First-principles data

Ag$_{6}$ClF$_{5}$ (space group C2/m) was studied in r²SCAN+SOC, where its valence spin splitting equals 0.00 meV, its valence spin splitting coefficient α equals 0.00 eV Å, its conduction spin splitting equals 0.00 meV and its conduction spin splitting coefficient α equals 0.00 eV Å.

Within r2SCAN, C$_{2}$CoGd (space group Amm2) is found to have a colour CIELAB (L*) of 69, a colour CIELAB (a*) of -2, a colour CIELAB (b*) of -4 and a colour CIELAB (C*) of 4.

Ca$_{2}$LaNi$_{6}$Pt$_{3}$ (space group R-3m) was studied in r2SCAN, where its states at Fermi level with spin-orbit coupling equals 0.58 per eV per atom and its cohesive energy with spin-orbit coupling equals 4.69 eV/atom.

Within r2SCAN, Mn$_{2}$Pd$_{8}$Si (space group Immm) is found to have a mean Bader charge (Mn) of 0.94 e, a mean Bader charge (Pd) of -0.39 e and a mean Bader charge (Si) of 1.24 e.

Within r2SCAN, CuInMnTe$_{3}$ (space group Cm) is found to have a mean spins with what they induce (Mn) of 4.92 μB.

Within r2SCAN, AlNTi$_{3}$ (space group Pm-3m) is found to have a reflectance (450 nm) of 53 %, a reflectance (550 nm) of 55 %, a reflectance (633 nm) of 47 % and a reflectance (650 nm) of 45 %.

Br$_{6}$Cl$_{3}$Cs$_{3}$Sb$_{2}$ (space group P-3m1) was studied in r²SCAN+rVV10 shifted to the HSE06 gap, where its calculated onset above band gap equals 0.04 eV, its onset of direct absorption at 10 per μm equals 2.98 eV, its direct absorption at 589 nm equals 0.00 per μm and its efficiency of an ideal solar cell 0.5 μm thick by direct absorption equals 10.2 %.

AgIrO$_{6}$Sb (space group P-31c) was studied in r2SCAN, where its log moment slope with log volume equals 2.60 and its hydrostatic bulk modulus equals 67.6 GPa.